Calculated properties

crystal  system  functional  remark  E<sub>B</sub> (positive = exothermic binding) from 4 atomic H, same charge 0 on both sides of the reaction [eV]  energy gained on binding 4 isolated hydrogen atoms, Fermi level at the VBM of Si [eV]  dissociation energy into 4 free H atoms, Fermi level at midgap of Si [eV]
Si vacancy decorated with 4 H atoms near the interface of Si<sub>2</sub>N<sub>2</sub>O on Si(001)  3.5 Å into the Si from interface 1  HSE06  one site in one model; a broken-symmetry spin state; not checked against measurements  12.95  12.88  12.95